DFT results

LAK predicts that the (11-20) surface of BiSb (R3m) (11.1 Å film) (remark: doubtful: it includes the strain energy of another functional's geometry) has an E_surf of 0.29 J m⁻².
PBE gives the (1 1 0) facet of Sc2AlN3 (I4/mmm, #139) (4.4-Å-thick slab) an E_surf of 1.04 J m⁻².
SCAN predicts that the (10-10) surface of cinnabar (HgS) (P3221) (11.9 Å film) (remark: doubtful: it includes the strain energy of another functional's geometry) has an E_surf of 0.28 J m⁻².
LDA gives the (0 0 1) facet of scheelite-type SrMoO4 (I41/a, #88) (12.2-Å-thick slab) (remark: doubtful: it includes the strain energy of another functional's geometry) an E_surf of 0.69 J m⁻².